Simulation summary

PdRhZn2 [P4/mmm, tetragonal] by DFT (PBEsol) => room-temperature resistivity 3.7 μΩ-cm
PtAu [P63/mmc] by r2SCAN meta-GGA => room-temperature resistivity 5.7 μΩ-cm; vs expt.: Au0.5Pt0.5 (alloy): resistivity 43.5 μΩ cm (quenched single-phase solid solution, approximate maximum near 50% Au)
AuPd3 [I4/mmm, tetragonal] by r2SCAN meta-GGA => room-temperature resistivity 12.1 μΩ-cm
Hf3IrRu2 [P4/mmm, tetragonal] by r2SCAN meta-GGA => room-temperature resistivity 29.9 μΩ-cm
CaCu2SiAs [I4mm], on the lattice of CaPd2SiAs by DFT (PBEsol) => room-temperature resistivity 18.6 μΩ-cm
AuIn2Ni3 [P6/mmm, hexagonal] by DFT (PBEsol) => room-temperature resistivity 16.5 μΩ-cm
Y3Ir2CuAl3 [P-62m], on the lattice of Y3Ni2CuAl3 by r2SCAN meta-GGA => room-temperature resistivity 28.0 μΩ-cm
Sc3Zr [Cmmm, orthorhombic] by r2SCAN meta-GGA (remark: doubtful) => room-temperature resistivity 98.2 μΩ-cm
Cu6ZnGa [P-6m2] by r2SCAN meta-GGA => room-temperature resistivity 4.5 μΩ-cm
MgHfIrZn [F-43m] by DFT (PBEsol) => room-temperature resistivity 28.5 μΩ-cm
Ga2Ti5W [I4/mmm, tetragonal] by r2SCAN meta-GGA (remark: doubtful) => room-temperature resistivity 86.0 μΩ-cm
C4Mo2TaW [P3m1, trigonal] by DFT (PBEsol) => room-temperature resistivity 24.3 μΩ-cm
CuLi2 [I4/mmm, tetragonal] by r2SCAN meta-GGA => room-temperature resistivity 9.5 μΩ-cm
MnP-type nickel monosilicide by DFT (PBEsol) => room-temperature resistivity 8.6 μΩ-cm; vs expt.: resistivity 20.2 μΩ cm (293 K)
BaCu2Sr [P4/mmm, tetragonal], using the BaSrZn2 cell parameters by DFT (PBEsol) => room-temperature resistivity 44.8 μΩ-cm
GeIrPtSi [Pmn21, orthorhombic] by DFT (PBEsol) => room-temperature resistivity 22.8 μΩ-cm